Simulation summary

amorphous In-Ga oxide (In:Ga = 1:5), Ga atom (bonded to 4 O at 1.81 to 1.94 Å), defect-free, quenched sample 5 / LAK on r2SCAN geometries (remark: such values missed their lab check; a learned potential made the glass) / quadrupole coupling C_Q of ⁷¹Ga 24.6 MHz
amorphous GaZnO_x (Ga/Zn = 5/1), Ga atom (bonded to 5 O at 1.88 to 1.98 Å), undefected host, quenched structure no. 3 / LAK on r2SCAN geometries (remark: such values missed their lab check; a learned potential made the glass) / quadrupole coupling C_Q of ⁷¹Ga 24.7 MHz
amorphous In-Ga-Zn-O (In:Ga:Zn = 1:4:1), Ga atom (bonded to 5 O; 3.95 Å from the defect) at interstitial H (charge +1; as a hydroxyl; nearest metals Zn at 2.4 Å, Ga at 2.5 Å, Ga at 2.5 Å, In at 2.7 Å and In at 2.8 Å) / HSE06 on r2SCAN geometries (remark: such values missed their lab check; a learned potential made the glass) / quadrupole coupling C_Q of ⁷¹Ga 23.5 MHz
amorphous In-Ga-Zn-O (In:Ga:Zn = 3:1:1), Ga atom (bonded to 5 O; 3.46 Å from the defect) at interstitial H (charge -1; as H on metal; nearest metals In at 1.8 Å, In at 2.0 Å, Ga at 3.2 Å, Zn at 3.3 Å and Ga at 3.5 Å) / HSE06 on r2SCAN geometries (remark: such values missed their lab check; a learned potential made the glass; usually not the lowest form at this charge; the sign means little, as η is near 1) / quadrupole coupling C_Q of ⁷¹Ga -13.9 MHz
glassy Ga₂O₃, Ga atom (with a share of the trapped electrons; neighbours O at 1.82, 1.88 and 1.93 Å; nearest metal Ga at 2.43 Å; 1.99 Å from the defect) at an O vacancy holding one H (charge -1; as H on metal; the missing O was bonded to 3 Ga; nearest metals Ga at 1.9 Å, Ga at 1.9 Å, Ga at 2.0 Å, Ga at 2.6 Å and Ga at 3.2 Å) / LAK on r2SCAN geometries (remark: such values missed their lab check; a learned potential made the glass; metals trap two of the electrons) / quadrupole coupling C_Q of ⁷¹Ga -27.9 MHz / field-gradient asymmetry η 0.21
amorphous In-Ga-Zn oxide (In:Ga:Zn = 3:2:1), Ga atom (bonded to 4 O at 1.84 to 1.87 Å), defect-free, quenched sample 5 / r2SCAN with semicore states (remark: such values missed their lab check; a learned potential made the glass) / quadrupole coupling C_Q of ⁷¹Ga -17.4 MHz
amorphous Ga-Zn oxide (Ga:Zn = 2:1), Ga atom (bonded to 4 O at 1.84 to 1.89 Å) (the lower in coupling of 2 such), defect-free, quenched sample 5 / LAK on r2SCAN geometries (remark: such values missed their lab check; a learned potential made the glass) / quadrupole coupling C_Q of ⁷¹Ga -16.5 MHz
amorphous In-Ga-Zn-O (In:Ga:Zn = 2:3:1), Ga atom (bonded to 5 O; to 4 O without the defect; 2.62 Å from the defect) at interstitial H (charge -1; as a hydroxyl; nearest metals In at 2.6 Å, Ga at 2.6 Å, In at 2.7 Å, Ga at 2.8 Å and In at 2.8 Å) / DFT (r2SCAN) (remark: such values missed their lab check; a learned potential made the glass; metals trap two of the electrons, and in HSE06 such forms are almost never as stable as charge +1; includes a lasting rearrangement of the glass) / quadrupole coupling C_Q of ⁷¹Ga 17.2 MHz / field-gradient asymmetry η 0.61
amorphous InGaO_x (In/Ga = 2/1), Ga atom (bonded to 4 O; to 5 O without the defect; 2.42 Å from the defect) at an O vacancy (charge +2; the missing O was bonded to 3 In and 1 Ga; nearest metals In at 2.3 Å, Ga at 2.4 Å, In at 2.5 Å, In at 3.2 Å and Ga at 3.5 Å) / DFT (r2SCAN) (remark: such values missed their lab check; a learned potential made the glass) / quadrupole coupling C_Q of ⁷¹Ga 20.1 MHz / field-gradient asymmetry η 0.76
amorphous In-Ga-Zn-O (In:Ga:Zn = 2:1:2), Ga atom (bonded to 4 O; 3.43 Å from the defect) at an O vacancy with one H 2.2 Å away (charge -1; as H on metal; the missing O was bonded to 2 In and 1 Zn; the metals nearest to the vacant site are Zn at 1.7 Å, In at 2.0 Å, In at 2.4 Å, Zn at 2.9 Å and Ga at 3.5 Å) / HSE06 on r2SCAN geometries (remark: such values missed their lab check; a learned potential made the glass; metals trap two of the electrons, and in HSE06 such forms are almost never as stable as charge +1) / quadrupole coupling C_Q of ⁷¹Ga 15.5 MHz
amorphous In-Ga-Zn oxide (In:Ga:Zn = 1:2:1), Ga atom (bonded to 4 O at 1.85 to 1.91 Å), defect-free, quenched sample 8 / r2SCAN with semicore states (remark: such values missed their lab check; a learned potential made the glass) / quadrupole coupling C_Q of ⁷¹Ga -16.3 MHz
non-crystalline InGaZnO₄ formed by cooling at 270 kelvin per picosecond, Ga atom (bonded to 4 O; 3.77 Å from the defect) at interstitial H (charge +1; as a hydroxyl; nearest metals Zn at 2.6 Å, In at 2.6 Å, In at 2.7 Å, Zn at 2.9 Å and Ga at 3.2 Å) / DFT (r2SCAN) (remark: such values missed their lab check; a learned potential made the glass; includes a lasting rearrangement of the glass) / quadrupole coupling C_Q of ⁷¹Ga -12.7 MHz / field-gradient asymmetry η 0.84
amorphous InGaO_x (In/Ga = 1/2), Ga atom (bonded to 4 O; 2.78 Å from the defect) at interstitial H (charge -1; as H on metal; nearest metals Ga at 1.6 Å, In at 2.1 Å, Ga at 2.8 Å, Ga at 2.8 Å and Ga at 2.8 Å) / DFT (r2SCAN) (remark: such values missed their lab check; a learned potential made the glass; usually not the lowest form at this charge) / quadrupole coupling C_Q of ⁷¹Ga -9.8 MHz / field-gradient asymmetry η 0.34
amorphous GaZnO_x (Ga/Zn = 1/1), Ga atom (bonded to 4 O; 2.92 Å from the defect) at interstitial H (charge +1; as a hydroxyl; nearest metals Zn at 2.3 Å, Ga at 2.6 Å, Ga at 2.6 Å, Zn at 2.6 Å and Zn at 2.7 Å) / HSE06 on r2SCAN geometries (remark: such values missed their lab check; a learned potential made the glass) / quadrupole coupling C_Q of ⁷¹Ga 10.4 MHz
amorphous In-Ga-Zn-O (In:Ga:Zn = 4:1:1), Ga atom (bonded to 4 O; 3.96 Å from the defect) at an O vacancy holding one H (charge -1; as H on metal; the missing O was bonded to 4 In; nearest metals In at 1.8 Å, In at 2.1 Å, In at 2.5 Å, In at 2.5 Å and Ga at 3.4 Å) / HSE06 on r2SCAN geometries (remark: such values missed their lab check; a learned potential made the glass; it may ionize in a larger cell; metals trap two of the electrons, and in HSE06 such forms are almost never as stable as charge +1) / quadrupole coupling C_Q of ⁷¹Ga 8.3 MHz
amorphous In-Ga-Zn-O (In:Ga:Zn = 1:3:2), Ga atom (bonded to 4 O; 2.67 Å from the defect) at interstitial H (charge -1; as a hydroxyl; nearest metals Ga at 2.4 Å, Ga at 2.7 Å, Ga at 2.7 Å, Zn at 2.7 Å and Zn at 2.7 Å) / DFT (r2SCAN) (remark: such values missed their lab check; a learned potential made the glass; metals trap two of the electrons, and in HSE06 such forms are almost never as stable as charge +1; includes a lasting rearrangement of the glass; the sign means little, as η is near 1) / quadrupole coupling C_Q of ⁷¹Ga 25.4 MHz / field-gradient asymmetry η 0.90